DFT results

Compound & Space group & Case & Functional & Remark & E$_f$ [eV] \\
\hline
In2Al4P5As & P3m1 & neutral P vacancy (site 5 of 5), 48-atom cell, from the pure elements & HSE06 & doubtful: it includes the strain energy of another functional's geometry & 2.7 \\
MgHf$_3$N$_4$ & Pm$\bar{3}$m, No. 221 & neutral N-site vacancy (V$_\text{N}$) (next to 4 Hf and 2 Mg), pure-element reservoirs, 32-atom supercell & rev-vdW-DF2 & doubtful: it includes the strain energy of another functional's geometry & 4.5 \\